Simulation summary

the gas-phase reaction Ga(NMe2)2(OiPr) → Ga(NMe2)(OiPr) + NMe2 was studied in a collision-limit estimate on ωB97M(2)//PBE0-D3(BJ) (remark: not checked against measurements), where its upper-limit estimate of log10(k∞ / s⁻¹) at T = 200 °C equals -14.2, its upper-limit estimate of log10(k∞ / s⁻¹) at T = 300 °C equals -8.3 and its upper-limit estimate of log10(k∞ / s⁻¹) at T = 400 °C equals -4.2.

gaseous H2 was studied in ωB97X-D3(BJ), where its permanent dipole moment equals 0.00 D.

Within ωB97X-D3(BJ), the reactant complex of the gas-phase reaction Mo(MeCp)(CO)(NO) + B(OH)(OSiH3)2 → MoH(OB(OSiH3)2)(MeCp)(CO)(NO) (singlet; second reactant: a molecular model of boron's hydroxyl; surface modeled: silica) is found to have a scissile H–O bond distance of 0.96 Å, a Mayer bond order for the hydrogen–oxygen bond that undergoes cleavage in the reaction of 0.90, a molybdenum–hydrogen distance for the bond that the reaction forms of 5.06 Å, a Mayer bond order of the Mo–H bond formed in the reaction of 0.00, a molybdenum–oxygen distance for the bond that the reaction forms of 4.20 Å and a Mayer bond order of the Mo–O bond formed in the reaction of 0.00.

a-InGaZnO (In:Ga:Zn = 5:1:3) with one O atom replaced by F (O position with first-shell Zn at 1.91, 1.98 Å and In at 2.16, 2.23 Å in the undefected host, EF at the CB minimum, (1/2)F₂ and (1/2)O₂ as energy references) was studied in DD-PBE0 (remark: a learned potential made the glass; not checked against measurements; one site in one model), where its E_f (q = +1) equals -0.32 eV and its E_f (q = -1) equals 2.24 eV.

Cs interstitial in a-SiO₂ (charge state q = +1, arithmetic mean over cells) was studied in HSE06 on r²SCAN geometries (remark: the same calculation in r2SCAN missed its lab check; a learned potential made the glass), where its ΔE‡ for 10 Å migration from the lowest-energy site equals 1.90 eV.

Within PBE0-D3(BJ)/SMD//B3LYP-D4, the aqueous cleavage of the Si-N bond of Si(NH2)3-NH2 (a cluster model of silicon nitride) by water (helped by ethylenediamine) (3 further explicit waters, etchant at 1 mol/L, associative path) (remark: this method missed its lab check) is found to have a Gibbs free energy of association of the separated reactants into the reactant complex at 25 °C of 5.1 kJ mol⁻¹, a Gibbs free energy difference ΔG at 25 °C of transition state 1 (Si-O formation accompanied by H transfer) with respect to the sum of the isolated reactants of 51.0 kJ mol⁻¹, a Gibbs free energy of the first intermediate (adduct) relative to the separated reactants at 25 °C of 50.7 kJ mol⁻¹, a G(TS2) − G(separated reactants) for H transfer at 25 °C of 47.3 kJ mol⁻¹, a Gibbs free energy change from the separated reactants to the second intermediate, an adduct, at 25 °C of 7.0 kJ mol⁻¹ and a TS3 free energy vs. free reactants (Si-N bond rupture, 25 °C) of 13.0 kJ mol⁻¹.

Within ωB97X-D3(BJ), gaseous MoO2Cl(OMe)⁻ (doublet, anion of: chloro(methoxo)dioxomolybdenum) is found to have a Hirshfeld ρs(Cl) of 0.07 and an integrated spin density on the MeO moiety (Hirshfeld partitioning) of 0.07.

2H-WS₂:Nb (P63/mmc, [Nb] = 3.7×10²⁰ cm⁻³, 2% of W sites) (neutral dopants periodically arranged in the layered bulk, cell fixed to the undoped r2SCAN+rVV10 one, spin-orbit interaction omitted) was studied in r²SCAN on r²SCAN+rVV10 geometries (remark: not checked against measurements), where its scattering potential of the dopant for valence band holes (product of cell volume and r.m.s. matrix element, wave vector change 0.46 Å⁻¹, 0.34 eV from the band edge) equals 110 eV Å³.

Within GGA-PBEsol, the ledge along [11̄0] on the (110)-oriented surface of nickel monoaluminide [Pm3̄m, #221] (stepped (5 5 1̄) surface, terraces 14.3 Å across, non-reconstructed one-layer step, edge termination of second-lowest PBEsol formation energy with chemical potentials halfway between their limits, most undercoordinated atom Ni (7 neighbors), depleted in Al by 0.5 atoms per repeat length relative to bulk and terraces, values for the Ni with 7 neighbors inside a 2.98 Å radius) is found to have an outward relaxation perpendicular to the vicinal surface relative to the bulk-terminated position of -0.24 Å, an average relative bond-length change Δd/d_bulk of -5.2 % and a centroid of the occupied d-projected DOS with respect to EF of -1.56 eV.

The reaction MoCl5 → MoCl4* + Cl* (dissociative adsorption) on pristine Re(0001) surface (1.05 nm² supercell) was studied in RPBE//r²SCAN+rVV10 (remark: not checked against measurements), where its adsorption energy before reaction (negative if bound) equals -2.83 eV, its reaction energy with the separated reactants as the zero of energy, to the product equals -2.79 eV and its ΔE_rxn from the separated reactants to the product, at the most favourable site found equals -3.39 eV.

Within r²SCAN+rVV10, P42/nmc tetragonal HfO₂, Fe on 12.5% of cation sites, compensating O vacancies on 3.12% of O sites (cell and ions relaxed to zero stress, single Hf₂₈Fe₄O₆₂ SQS cell) (remark: the tetragonal cell is distorted, and is tetragonal only on average) is found to have an effective coordination number of Fe of 4.4, an average bond distance of Fe to its bonded neighbors of 1.948 Å, an effective coordination number of Hf of 6.7, an average bond distance of Hf to its bonded neighbors of 2.130 Å, an effective coordination number of O of 3.3 and an average bond distance of O to its bonded neighbors of 2.109 Å.

An In atom (bonded to 5 O; 3.79 Å from the defect) at interstitial H (charge -1; as a hydroxyl; nearest metals In at 2.6 Å, In at 2.6 Å, Zn at 2.7 Å, Zn at 2.8 Å and Zn at 3.0 Å) in amorphous oxide with a metal composition of In:Ga:Zn = 2:1:2 was studied in LAK on r²SCAN geometries (remark: such values missed their lab check, which had only other elements; a learned potential made the glass; it may ionize in a larger cell; metals trap two of the electrons, and in HSE06 such forms are almost never as stable as charge +1; includes a lasting rearrangement of the glass; the sign means little, as η is near 1), where its QCC C_Q for In-115 equals -207 MHz.

A hafnium-on-magnesium substitution in periclase (magnesia) (1×10²⁰ cm⁻³ of defects in the +2 charge state, neglecting phonon-carrier scattering) was studied in r²SCAN + T-matrix and Boltzmann transport (remark: this method missed its lab check on dopants that give free carriers), where its phonon thermal conductivity at 300 K with the defect's mass mismatch but unchanged force constants equals 42.0 W/(m K).

Within r²SCAN + T-matrix and Boltzmann transport, an arsenic-on-silicon substitution in β-trisilicon tetranitride [P6₃/m, #176] (charge state +1, free-carrier scattering neglected, defect concentration 1 × 10²⁰ cm⁻³, T = 300 K, RTA) (remark: this method missed its lab check on dopants that give free carriers; the defect's scattering is probably a little low; this method makes the pure crystal's conductivity far too high) is found to have a phonon frequency at 50% cumulative lattice thermal conductivity of 3.5 THz and a cutoff phonon mean free path for 50% accumulation of κ_lat of 380 nm.

Within LAK on r²SCAN geometries, an In atom (neighbours O at 2.09, 2.10, 2.17, 2.21, 2.32 and 2.40 Å; nearest metal Zn at 3.06 Å; 7.09 Å from the defect) at an O vacancy holding one H (charge 0; as H on metal; the missing O was bonded to 1 In, 2 Ga and 1 Zn; nearest metals Ga at 1.8 Å, In at 2.5 Å, Ga at 2.6 Å, Zn at 2.6 Å and Zn at 3.3 Å) in underdense amorphous InGaZnO₄ of density 5.53 g/cm³ (remark: a learned potential made the glass; it may ionize in a larger cell; this form is never the stable one in HSE06) is found to have an integrated s spin density within the atom's PAW sphere of 0.002 electrons, an on-site p spin magnetisation within the PAW radius of 0.000 electrons and a spin-up minus spin-down d occupation in the atom's PAW sphere of 0.000 electrons.

An In atom (with a share of the trapped electrons; neighbours O at 2.03, 2.10 and 2.16 Å; nearest metal Zn at 2.67 Å; 1.83 Å from the defect) at an O vacancy (charge 0; the missing O was bonded to 3 In and 1 Zn; nearest metals Zn at 1.7 Å, In at 1.8 Å, In at 2.2 Å, In at 2.6 Å and Zn at 3.5 Å) in amorphous oxide with a metal composition of In:Ga:Zn = 2:1:1 was studied in HSE06 ΔSCF on r²SCAN geometries (remark: not checked against measurements; a learned potential made the glass), where its core-electron binding energy shift ΔCEBE of In 3d from the In mean in the defect-free film equals -0.39 eV.